{"formula": "TeSe2", "sg": "C2", "case": "sheet, 1 layer", "xc": "r2SCAN+D3(BJ)+SOC", "IP [eV]": 5.60}
{"formula": "BaLaNO", "sg": "R3m", "case": "(11-20) surface, 5.7 Å film", "xc": "DFT-HSE06", "IP [eV]": 2.66}
{"formula": "BeHg4Te5", "case": "(010) film, about 9 Å thick (on the ordered crystal's own axes), with S for the outermost Te", "xc": "GAM", "IP [eV]": 5.27}
{"formula": "CsRbCaCl4", "sg": "I4mm", "case": "(100) face, 13.3 Å film", "xc": "vdW-DF-C09", "IP [eV]": 5.84}
{"formula": "PbSnSSe", "sg": "Cm", "case": "(010) surface, 4.2 Å film", "xc": "DFT (LDA)", "IP [eV]": 5.25}
{"formula": "Tl2MnCl2Br4", "sg": "I4/mmm", "case": "(101) face, 5.7 Å film", "xc": "r2SCAN+rVV10", "IP [eV]": 6.87}
{"formula": "RbLaS2", "sg": "R-3m", "case": "(11-20) face, 6.4 Å film", "xc": "DFT-HSE06", "IP [eV]": 4.54}
{"formula": "HfSn2S3Se3", "sg": "R3", "case": "sheet, 2 layers", "xc": "r2SCAN+D3(BJ)-ATM", "remark": "doubtful", "IP [eV]": 6.25}
{"formula": "FrAgS", "sg": "Cmcm", "case": "(100) face, 10.7 Å film", "xc": "DFT (LDA)", "IP [eV]": 4.39}
{"formula": "W2Mo3S5Se5", "sg": "Cm", "case": "sheet, 2 layers", "xc": "vdW-DF2", "remark": "doubtful", "IP [eV]": 5.67}
{"formula": "CuInO3", "sg": "R3m", "case": "(11-20) face, 10.2 Å film", "xc": "DFT-HSE06", "remark": "doubtful: the cells may differ in a second way, such as a distortion that only some of them made, so their differences needn't come from the stated change", "IP [eV]": 6.96}
{"formula": "CsIrS2", "sg": "P63/mmc", "case": "(11-20) face, 9.4 Å film", "xc": "MS1", "IP [eV]": 2.78}
{"formula": "Rb2Cd2OSe2", "sg": "C2/m", "case": "(010) face, 6.4 Å film", "xc": "DFT-HSE06", "IP [eV]": 5.01}
{"formula": "NaLiZnTe2", "sg": "P3m1", "case": "(11-20) surface, 8.8 Å film", "xc": "DFT-HSE06", "IP [eV]": 5.52}
{"formula": "CdHgZn2Te4", "sg": "Cm", "case": "(010) face, 4.4 Å film", "xc": "PBEsol+D3(BJ)", "IP [eV]": 5.59}
{"formula": "BaCdOS", "case": "(11-20) film, about 8 Å thick (on the ordered crystal's own axes), with Ca for the outermost Ba", "xc": "DFT-r2SCAN", "IP [eV]": 5.60}
{"formula": "In2AlAs3", "sg": "Imm2", "case": "(010) surface, 12.6 Å film", "xc": "DFT-PBEsol", "IP [eV]": 4.98}
{"formula": "CdHgTe2", "case": "(001) film, about 12 Å thick (on the ordered crystal's own axes), with S for the outermost Te", "xc": "WC", "IP [eV]": 4.94}
{"formula": "Pt4S3Se5", "case": "Bi substituting for Pt (site 4 of 4) in a sheet, 12.5% Bi", "xc": "DFT-r2SCAN", "remark": "doubtful", "IP [eV]": 5.02}
{"formula": "ZrSnO4", "sg": "I-4m2", "case": "(100) surface, 4.0 Å film", "xc": "DFT-HSE06", "IP [eV]": 8.76}
{"formula": "K3OBr", "sg": "P4/mbm", "case": "(100) face, 10.9 Å film", "xc": "DFT-HSE06", "IP [eV]": 2.29}
{"formula": "NaCdAs", "sg": "Pnma", "case": "(001) face, 8.0 Å film", "xc": "DFT (LDA)", "IP [eV]": 3.19}
{"formula": "BeZnSe2", "sg": "Pmn21", "case": "(110) face, 10.2 Å film", "xc": "DFT-PBEsol", "IP [eV]": 5.45}
{"formula": "ZrSHBr", "case": "neutral bromine vacancy (V_Br) in a sheet, 48-atom cell", "xc": "HISS", "remark": "doubtful", "IP [eV]": 6.59}